Simulation summary

We ran r2SCAN meta-GGA on alpha-trimagnesium diantimonide and found that its static εr is 26.8.
When trigonal sodium lithium sulfate (P31c) is calculated with r2SCAN meta-GGA, the maximum zone-center phonon frequency without the nonanalytic correction is 1231 1/cm.